Computed values

* amorphous In-Ga-Zn-O (In:Ga:Zn = 3:1:1), Zn atom (bonded to 4 O at 1.96 to 2.11 Å), undefected host, quenched structure no. 7: LAK on r²SCAN geometries (remark: such values missed their lab check; a learned potential made the glass) zinc-67 quadrupolar coupling C_Q 23.3 MHz
* SiC (P6₃mc), interstitial helium atom at a (0001) single Shockley fault (1SSF) with (3,1) stacking, polytype 4H, Zhdanov numbers along the outward normal of the Si face, net charge 0: r²SCAN (VASP) net Bader charge of He on the most stable site near the fault center -0.1 e, nearest-neighbour He-Si distance at the most stable site near the middle of the fault 2.010 Å